DFT results

PbZnS2 (P63mc), neutral Pb vacancy, 32-atom cell; r2SCAN+rVV10 (remark: doubtful); total magnetization of the cell: 0.298 μ_B; largest on-site spin moment: 0.020 μ_B
tetragonal InGa₆AlN₈ (indium gallium aluminum nitride) (P4̄2m), neutral Ga vacancy (site 1 of 3), calculated in a cell of 32 atoms; PBE; total magnetization of the cell: 3 μ_B; largest on-site spin moment: 0.451 μ_B
trigonal GaAlAs₂ (gallium aluminum arsenide) (P3m1), neutral As vacancy (site 2 of 6), calculated in a cell of 36 atoms; r2SCAN (remark: doubtful); total magnetization of the cell: 1 μ_B; largest on-site spin moment: 0.081 μ_B
diamond cubic Si (Fd-3m), neutral Si interstitial, 32-atom cell; PBEsol; total magnetization of the cell: 0.035 μ_B; largest on-site spin moment: 0.002 μ_B